Computed values

formula, method, remark, relative stability of substitutional Hf (energy above the lowest-energy Hf state there) [eV], "energy of substitutional Hf paired with an Rh-site vacancy, relative to the lowest-energy Hf state there [eV]", energy penalty for Hf as an interstitial or interstitialcy relative to its most stable state there [eV]
intergranular diffusion of Hf along the Σ5 (310)[001] symmetrical tilt boundary in fcc Rh, r²SCAN, this method missed its lab check, 0.00, 1.24, 0.84